An O-for-P substitution (OP) in CuPt-type In0.5Ga0.5P (crystallographic site 3a located at 0, 0, 0.62) was studied in r²SCAN with HSE06 band edges, where its unpaired electrons (charge +1) equals 0.00, its unpaired electrons (charge 0) equals 1 and its unpaired electrons (charge -1) equals 0.00.

Within r²SCAN with HSE06 band edges, Li on Be's site in chalcopyrite BeSiN2 [I-42d] (remark: further charges may be stable) is found to have a unpaired electrons (charge 0) of 1 and a unpaired electrons (charge -1) of 0.00.